When TiSO5 (Pnma) is calculated with PBE, the energy of formation is -2.04 eV/atom. Experiment gives TiSO5 (phase not stated) a formation enthalpy of -1637 kJ/mol, or -2.4238 eV/atom (298 K).
When monoclinic ordered Sn1.5Ge1.5N4 (Pm) is calculated with PET-MAD-S 1.6 (machine-learned potential), the energy of formation is 0.06 eV/atom.
We ran SCAN on WC-type MoP and found that its energy of formation is -0.65 eV/atom.
When hexagonal CrMo2N6Ti3 (P-6) is calculated with PBE (remark: doubtful: it includes the strain energy of another functional's geometry), the energy of formation is -0.89 eV/atom.